Computed values

According to DFT (r2SCAN), a neutral ruthenium antisite on the copper site (RuCu) in RuCo2Cu (space group #123) (supercell of 32 atoms) (remark: doubtful) has an average DOS within approximately ±0.4 eV of the Fermi level of 0.666 states/eV per atom, a spin polarization around the Fermi energy of -17.29 %, a net spin magnetic moment per cell of 41.99 Bohr magnetons and a maximum local spin moment of 2.000 Bohr magnetons.

According to hybrid DFT (HSE06), a neutral rhodium antisite on the silicon site (RhSi) in CaRhNiSi2 (space group #119) (supercell of 25 atoms) has an average DOS within approximately ±0.4 eV of the Fermi level of 0.382 states/eV per atom.

At the hybrid DFT (HSE06) level, neutral hydrogen in an interstitial position (H_i) in Y2ZrPd9 (space group #123) (supercell of 24 atoms) shows an average DOS within approximately ±0.4 eV of the Fermi level of 0.159 states/eV per atom.

At the DFT (r2SCAN) level, a gold-for-platinum substitution (AuPt) (next to 6 Y) in Y6Pt13Ga4 (space group #229) (site fraction 1/26) shows an average DOS within approximately ±0.4 eV of the Fermi level of 0.369 states/eV per atom.

At the DFT (PBEsol) level, Hg substituting for Ga in Ca3Pt4Ga4 (space group I-42m) (1 in 12) shows an average DOS within approximately ±0.4 eV of the Fermi level of 0.368 states/eV per atom.

At the DFT (PBEsol) level, a neutral Pd vacancy (4-fold site) in Ba2Pd3AgSb4 (space group P-4m2) (30-atom cell) shows an average DOS within approximately ±0.4 eV of the Fermi level of 0.443 states/eV per atom.

According to DFT (PBEsol), a neutral vacant yttrium site (VY) in Y12Ni6Sn (space group #204) (supercell of 38 atoms) has an average DOS within approximately ±0.4 eV of the Fermi level of 0.865 states/eV per atom.

At the DFT (PBEsol) level, an antimony-for-germanium substitution (SbGe) in CaAu2Ge2 (space group #139) (site fraction 1/10) shows an average DOS within approximately ±0.4 eV of the Fermi level of 0.299 states/eV per atom.

According to rev-vdW-DF2, Mg2Ni3B (space group #166) has an average DOS within approximately ±0.4 eV of the Fermi level of 0.475 states/eV per atom.

At the DFT (PBEsol) level, Pd7Au (space group #225) shows an average DOS within approximately ±0.4 eV of the Fermi level of 1.540 states/eV per atom.

At the vdW-DF3-opt1 level, a tantalum-for-tin substitution (TaSn) in A15 Mo3Sn (space group #223) (site fraction 1/8) shows an average DOS within approximately ±0.4 eV of the Fermi level of 0.629 states/eV per atom.

At the N12 level, MgScAu2Si2 (space group #187) shows an average DOS within approximately ±0.4 eV of the Fermi level of 0.293 states/eV per atom.

According to DFT (LDA), WSTe (space group #216) has an average DOS within approximately ±0.4 eV of the Fermi level of 0.660 states/eV per atom.

At the DFT (r2SCAN) level, Ni6HfGe4 (space group #187) shows an average DOS within approximately ±0.4 eV of the Fermi level of 0.480 states/eV per atom.

According to DFT (r2SCAN), a molybdenum-for-tantalum substitution (MoTa) in TaRhCo4 (space group #216) (site fraction 1/4) (remark: doubtful) has an average DOS within approximately ±0.4 eV of the Fermi level of 0.982 states/eV per atom, a spin polarization around the Fermi energy of -58.12 %, a net spin magnetic moment per cell of 28.3 Bohr magnetons and a maximum local spin moment of 1.901 Bohr magnetons.

According to r2SCAN+SOC, Ge5SiC (space group #44) has an average DOS within approximately ±0.4 eV of the Fermi level of 0.083 states/eV per atom.

At the DFT (PBEsol) level, a neutral He interstitial in VWIr2 (space group P4/mmm) (32-atom cell) shows an average DOS within approximately ±0.4 eV of the Fermi level of 0.743 states/eV per atom.

According to BEEF-vdW, K3ZnF6 (space group #2) has an average DOS within approximately ±0.4 eV of the Fermi level of 1.113 states/eV per atom.

According to DFT (r2SCAN), a neutral vacant nitrogen site (VN) (site 2 of 2) in Ti5FeN6 (space group #12) (supercell of 36 atoms) (remark: not the ground state) has an average DOS within approximately ±0.4 eV of the Fermi level of 0.401 states/eV per atom, a spin polarization around the Fermi energy of -13.44 %, a net spin magnetic moment per cell of 11.7 Bohr magnetons and a maximum local spin moment of 3.393 Bohr magnetons.

According to HSE12s, In3Ga3As2Sb4 (space group #21) has an average DOS within approximately ±0.4 eV of the Fermi level of 0.342 states/eV per atom.

According to HISS, Sc6PAs5 (space group C2/m) has an average DOS within approximately ±0.4 eV of the Fermi level of 0.070 states/eV per atom.

According to r2SCAN+D4+SOC, a phosphorus-for-tellurium substitution (PTe) in IST (space group #164) (site fraction 1/8) has an average DOS within approximately ±0.4 eV of the Fermi level of 0.297 states/eV per atom.

At the r2SCAN+SOC level, a neutral Al-on-Ga antisite in Ti2Rh2Ni2GaAl (space group P-4m2) (32-atom cell) shows an average DOS within approximately ±0.4 eV of the Fermi level of 0.797 states/eV per atom.

At the MS1 level, a lutetium-for-yttrium substitution (LuY) in Y2CrAgC (space group #123) (site fraction 1/12) shows an average DOS within approximately ±0.4 eV of the Fermi level of 0.478 states/eV per atom, a spin polarization around the Fermi energy of -12.25 %, a net spin magnetic moment per cell of 15.3 Bohr magnetons and a maximum local spin moment of 2.858 Bohr magnetons.